Computed values

Q: What does PBEsol+DMFT give for FeRh2Sn (I4/mmm) (remark: not the ground state)?
A: The largest lasting moment of a d shell in the paramagnet is 2.877 μB and the largest instantaneous moment of a d shell is 3.003 μB.

Q: What does PBEsol+DMFT give for MoRuIrO6 (P3m1) (+0.5% biaxial strain in the (0001) plane)?
A: The largest lasting moment of a d shell in the paramagnet is 1.821 μB and the largest instantaneous moment of a d shell is 2.165 μB.